At the ωB97X-D3(BJ) level, gaseous NiCl2(py)⁻ (doublet, anion of: dichloro(pyridine)nickel) shows a Ni-Cl distance (center to ligand) of 2.257 Å, a Ni-N distance of 2.029 Å, a Cl-Ni-Cl angle of 154 degrees and a Cl-Ni-N angle of 103 degrees.

At the DFT (r2SCAN) level, an In atom (bonded to 6 O; 2.85 Å from the defect) at interstitial H (charge -1; as H on metal; nearest metals In at 1.8 Å, In at 2.1 Å, In at 2.8 Å, In at 2.8 Å and In at 2.8 Å) in amorphous In-Ga-Zn-O (In:Ga:Zn = 10:1:1) (remark: such values missed their lab check, which had only other elements; a learned potential made the glass; usually not the lowest form at this charge) shows a quadrupole coupling C_Q of ¹¹⁵In of -174 MHz and a field-gradient asymmetry η of 0.38.

According to RPBE, the asymmetric Σ9[1-10](771)/(-5-57) tilt GB of an fcc Ir bicrystal (remark: not checked against measurements; may depend on the cell's size) has a work of separation of 3.60 J/m².

According to harmonic transition-state theory on RPBE//rev-vdW-DF2, the surface reaction NH₃* + Br* → NH₂* + HBr* on the Si-terminated TaSi₂(10-12) surface has a log10 of the forward rate constant in s⁻¹ (200 °C, per site at unit coverages) of 0.9, a log10 of the forward rate constant in s⁻¹ (300 °C, per site at unit coverages) of 3.1, a log10 of the forward rate constant in s⁻¹ (400 °C, per site at unit coverages) of 4.6 and a log10 of the backward rate constant in s⁻¹ (300 °C, per site at unit coverages) of 8.0.

According to B2GP-PLYP-D3(BJ)//ωB97X-D3(BJ), the gas-phase dissociative ionization e⁻ + As(OH)2 → As(OH)⁺ + OH + 2 e⁻ (remark: not checked against measurements) has a thermochemical threshold energy at 0 K of 11.87 eV.

According to DFT (PBEsol), polar orthorhombic (Pca21) ZrO2 with Ge on 6.25% of the cation sites ((111) film at -1% biaxial strain, one quasi-random Zr30Ge2O64 cell, uniform polarization reversal with oxygen crossing the cation planes, through Pbcm) (remark: not checked against measurements) has a switching barrier of 133.8 meV per formula unit, an energy of the reversed state relative to the start, with the dopants left in place of -5.6 meV per formula unit and a spontaneous polarization (half the charge switched along c) of 75.1 μC/cm².

According to optB88-vdW//rev-vdW-DF2, the reaction N(CH3)2* → CH3NCH2* + H* on Si-terminated CoSi2(111) (remark: not checked against measurements) has a reaction energy (each species adsorbed separately) of 0.34 eV.

According to transition-state theory on ωB97M-V//r²SCAN+rVV10, the reaction C6H6N* + H2 → aniline + H* at a full inhibitor layer of aniline (bound by aniline + OH* → C6H6N* + H2O; 2.3 per nm²) on hydroxylated m-ZrO₂(-111) with 4.5 × 10¹⁴ bridging OH/cm² (1.33 nm² supercell, gas pressure 10 Pa) (remark: r2SCAN+rVV10 missed its lab check on layers' densities and losses; with estimated vibrations) has a log10 of the rate constant of the reaction from the adsorbed state in s⁻¹ (250 °C) of 0.9.

At the RPBE//rev-vdW-DF2 level, the reaction CH3C(CH3)N* → CH3C(CH2)N* + H* on Al-terminated θ-CuAl2(001) shows an activation barrier from the adsorbed reactant of 0.93 eV.

According to PBEsol at r²SCAN's lattice, Zn on Ga's site next to interstitial H in InGaZnO4 (space group P2/m) (Ga and Zn ordered in rows, charge 0, Cs symmetry, local vibrational mode: the 2nd highest of 3, a bend or wag of H across its bond to O) has a harmonic wavenumber of 911 cm-1.

At the r²SCAN+rVV10 level, the reaction N-SiH2(NEt2)* + H → N-SiH(NEt2)* + H2 (hydrogen abstraction by a radical; following N-H* + SiH2(NEt2)2 → N-SiH2(NEt2)* + HNEt2; the grafted Si is bonded to one NH of the surface) on β-Si₃N₄(0001) functionalized with 6.0 NH₂ and 6.0 NH per square nanometer (simulation box cross-sectional area: 1.50 nm2) shows a calculated gap of the thin slab with its surface states (before the step) of 3.77 eV and a calculated gap of the thin slab with its surface states (after the step, with any gaseous product gone) of 2.06 eV.

According to B2GP-PLYP-D3(BJ)//ωB97X-D3(BJ), the gas-phase fragmentation of In(OAc) into atomic indium and OAc (remark: not checked against measurements) has a bond dissociation energy at 0 K of 4.39 eV.

At the DFT (r2SCAN) level, an O atom (bonded to 3 In and 1 Ga; 3.33 Å from the defect) at interstitial H (charge -1; as a hydroxyl; nearest metals Ga at 2.5 Å, Ga at 2.6 Å, In at 2.8 Å, Ga at 3.1 Å and Ga at 3.1 Å) in amorphous In-Ga-Zn-O (In:Ga:Zn = 2:1:1) (remark: such values missed their lab check; a learned potential made the glass; it may ionize in a larger cell; metals trap two of the electrons, and in HSE06 such forms are almost never as stable as charge +1; includes a lasting rearrangement of the glass) shows a quadrupole coupling C_Q of ¹⁷O of 1.67 MHz and a field-gradient asymmetry η of 0.75.

At the r²SCAN with HSE06 band edges level, the C_O defect in tetragonal PbTiO₃ (space group P4mm, #99) (at the 2c position, 2 × Ti at ⟨d⟩ = 1.97 Å) shows a zero phonon line (electron capture at charge -1) of 1.54 eV, a relaxation energy (electron capture at charge -1) of 0.73 eV, a mean phonon energy (electron capture at charge -1) of 56 meV, a lower bound on the Huang Rhys factor (electron capture at charge -1) of 13.0, a classical barrier to nonradiative capture (electron capture at charge -1) of 0.23 eV and an emission width at 300 K (electron capture at charge -1) of 0.53 eV.

According to LAK on r²SCAN geometries, an O atom (bonded to 3 Ga; 2.58 Å from the defect) at interstitial H (charge -1; as H on metal; nearest metals Ga at 1.5 Å, Ga at 2.9 Å, Ga at 2.9 Å, Ga at 3.0 Å and Ga at 3.0 Å) in Ga₂O₃ with an amorphous structure (remark: such values missed their lab check; a learned potential made the glass; usually not the lowest form at this charge; includes a lasting rearrangement of the glass) has a quadrupole coupling C_Q of ¹⁷O of 5.21 MHz.

According to transition-state theory on rev-vdW-DF2//r²SCAN+rVV10, MoOF4 adsorbed on a full inhibitor layer of butanethiol (bound by BuSH → C4H9S* + ½ H2; 5.9 per nm²) on clean (110) facet of Mo (1.54 nm² supercell, gas pressure 10 Pa) (remark: not checked against measurements; it binds more strongly between the inhibitors; rates may be too high at low temperature; the adsorbed precursor is ionized, so this holds only at about one per cell; with estimated vibrations) has a log10 of the equilibrium fractional coverage by the intact molecule, ignoring reactions (400 °C) of -5.0.

At the r²SCAN+rVV10 level, Ti-substituted Pca2₁ HfO₂, 6.25% of cation sites (epitaxially strained to the (111) plane of the polar phase at +1% biaxial strain, in its own lowest-energy orientation, single Hf₃₀Ti₂O₆₄ SQS) shows a volume per cation site of 33.21 Å³ and a mean in-plane stress (positive if tensile) of 3.2 GPa.

According to optB86b-vdW, the on-top (AbA AbA) configuration of parallel double-layer MoSe₂ (under 2 GPa of vertical compressive stress, atomic planes lettered upward, capitals mark anions) (remark: not checked against measurements; sensitive to the choice of valence shells) has an energy (enthalpy) relative to AbA BcB stacking of 145.36 meV per unit cell and an interlayer spacing between the facing atomic planes of 3.552 Å.

At the r²SCAN+rVV10//rev-vdW-DF2 level, N(CH₃)₃ transfer from adsorbed AlH(N(CH₃)₃) to the Co(0001) surface (leaving adsorbed AlH) (remark: this method puts whole depositions too far uphill) shows a reaction energy (each species adsorbed separately) of 0.15 eV.

At the r²SCAN+rVV10//rev-vdW-DF2 level, the elementary step *Si₃H₈ + *F → *SiH₃SiH₂SiH₂ + *HF on the Si-terminated RhSi(011) surface (MnP structure, b < a < c) (remark: not checked against measurements) shows a reaction energy (each species adsorbed separately) of 0.52 eV.

According to r²SCAN+rVV10, the reaction [CH3O3S]* + MoCl5 → Cl* + [CH3O3S]MoCl4 at a full inhibitor layer of methanesulfonic acid (bound by MeSO3H + OH* → CH3SO3* + H2O; 3.6 per nm²), less one molecule per cell, on amorphous Al₂O₃ with 7.2 OH/nm² (1.11 nm² of surface per supercell) (remark: not checked against measurements; in the adsorbed product the ligand only bridges to the surface; one patch of a glass that a learned potential made; the slab has a lower form) has a reaction energy (from the separated reactants to the adsorbed products) of -0.46 eV.

At the LAK level, L12 Pt₃In (space group Pm-3m, #221) (r2SCAN lattice parameters and atomic positions) shows a product ρλ of resistivity and mean free path (constant mean free path) of 9.80 ×10⁻¹⁶ Ω m².

At the DFT (r2SCAN) level, a Cl_Ni substitutional defect at the Σ5 (210)[001] symmetric tilt GB in NiSi₂ (fluorite) (substitutional at a Ni site 1.3 Å from the GB plane, one solute per 1.30 nm²) (remark: not checked against measurements; the solute relaxes over 1 Å off that site) shows a segregation energy from a substitutional site in bulk NiSi2 (negative if bound) of -2.45 eV.

At the DFT (r2SCAN) level, Oᵢ migration in zinc-blende ZnS (path: the lowest for long-range travel, charge -2) (remark: not checked against measurements) shows a migration barrier at a hydrostatic volume change of -1.5% of 1.672 eV, a migration barrier at a hydrostatic volume change of +1.5% of 1.802 eV, a migration barrier at -2% biaxial strain in the (001) plane in the most favourable orientation of 1.628 eV, a migration barrier at -1% strain under uniaxial stress along [110] in the most favourable orientation of 1.665 eV and a migration barrier at +1% strain under uniaxial stress along [110] in the most favourable orientation of 1.711 eV.

At the ωB97M-V/C-PCM//B3LYP-D4 level, the aqueous cleavage of the Ge-O bond of Ge(OH)3-OSi(OH)3 (a cluster model of SiGe's oxide) by HF2⁻ (3 further explicit waters, etchant at 1 mol/L, associative path) (remark: this method missed its lab check; the change with temperature is unreliable) shows a log10 of the Eyring rate per bond in s⁻¹ (80 °C, 1 mol/L of etchant) of 8.5.

According to DFT (r2SCAN), an In atom (bonded to 4 O; to 5 O without the defect; 3.66 Å from the defect) at interstitial H (charge -1; as H on metal; nearest metals Ga at 1.6 Å, Zn at 1.9 Å, Ga at 2.5 Å, Zn at 3.2 Å and Zn at 3.5 Å) in amorphous In-Ga-Zn-O (In:Ga:Zn = 1:3:6) (remark: such values missed their lab check, which had only other elements; a learned potential made the glass; usually not the lowest form at this charge) has a quadrupole coupling C_Q of ¹¹⁵In of 245 MHz and a field-gradient asymmetry η of 0.72.

At the rev-vdW-DF2 level, B3 AlP (remark: has imaginary modes) shows a volume of 20.7 Å³ per atom.

According to r²SCAN on r²SCAN+rVV10 geometries, the reaction Si-O + H2O → Si-OH + H-O of one molecule with one Si-O bond in amorphous-phase Hf₂Si₂O₅N₂ (Si bonded to 3 O and 1 N is attacked and O bonded to 1 Si and 2 Hf leaves, its back bonds at 90° and 138° to the one 1.64 Å bond chosen for a low TS) (remark: barely checked against measurements; a learned potential made the glass; other bonds change too; probably about 0.2 eV too low, to judge by coupled cluster on molecules; the search is unsure in glasses with a metal; includes the molecule's move from another atom, where it may react more easily; the attacked bond doesn't fully break) has an activation barrier (from the molecule's lowest state beside the bond) of 0.70 eV.

According to CCSD(T)//ωB97X-D3(BJ), the gas-phase dissociative ionization e⁻ + tBuCOOH → (CH3)3CCO + OH⁺ + 2 e⁻ (parent molecule: pivalic acid) has a thermochemical threshold energy at 0 K of 17.51 eV.

At the DFT (r2SCAN) level, an added Rh atom in a-Ta₅₀C₂₅N₂₅ (optimized from starting points in the largest free-volume pockets, avg. over sites) (remark: this method missed its lab check; a learned potential made the glass; the glass settled further at some sites; single hops understate the barrier to diffusion) shows a barrier of the easiest single hop of 1.66 eV and a solution energy at the easiest hop's saddle (against bulk Rh) of 1.69 eV.

At the r²SCAN ΔSCF level, an O atom (neighbours Zn at 2.04 Å (which has 4 O), In at 2.11 Å (5 O), In at 2.19 Å (5 O), In at 2.33 Å (6 O)) in indium zinc oxide (amorphous, 1 In per 2 Zn) (pristine structure from quench run 2) (remark: not checked against measurements; a learned potential made the glass) shows a core-level O 1s binding-energy shift (relative to its element's mean in the defect-free film) of 0.01 eV.

According to DFT (PBEsol), rutile-phase TiO₂ doped substitutionally with 1 Al in place of Ti and interstitially with 1 H per 8 formula units (lowest-energy configuration found, (001) film under 0% biaxial strain, space group P1) (remark: not checked against measurements) has a strain energy relative to the stress-free cell of 0.0 meV per formula unit and a mean in-plane stress (positive if tensile) of 0.0 GPa.